{"compound": "NbW4RuC6", "space_group": "No. 187", "method": "PET-OMat-S (machine-learned potential)", "C44 [GPa]": 172.4, "polycrystalline Poisson's ratio ν (Hill average)": 0.250, "v_L (polycrystal) [km s⁻¹]": 6.870, "isotropic aggregate V_S [km s⁻¹]": 3.966, "Debye characteristic temperature from elastic data [K]": 596.1}
{"compound": "CsRbTe", "space_group": "No. 129", "method": "hybrid DFT (HSE06)", "calculated smallest valence-to-conduction band gap at the same k-point [eV]": 2.629}
{"compound": "VZrCN", "space_group": "R3m", "method": "MS1", "electronic density of states near the Fermi level (within about 0.2 eV) [states/eV per atom]": 0.424, "Fermi-surface average of v_F [10⁵ m/s]": 4.265}
{"compound": "zinc-blende ZnS", "space_group": "F-43m", "method": "HISS", "calculated band gap E_g [eV]": 3.93, "expt.": "band gap 3.54 eV (zincblende, 300 K, direct)"}